Computed values

Si (space group P63/mmc), hexagonal-diamond structure, in tension along [2-1-10], other stresses relaxed / DFT (r2SCAN) / distance between the Si-Si neighbours that the load stretches most (at 0% tensile strain) 2.351 Å / distance between the Si-Si neighbours that the load stretches most (at 1% tensile strain) 2.360 Å / distance between the Si-Si neighbours that the load stretches most (at 2.5% tensile strain) 2.374 Å / distance between the Si-Si neighbours that the load stretches most (at 5% tensile strain) 2.399 Å / distance between the Si-Si neighbours that the load stretches most (at 7.5% tensile strain) 2.425 Å / distance between the Si-Si neighbours that the load stretches most (at 10% tensile strain) 2.451 Å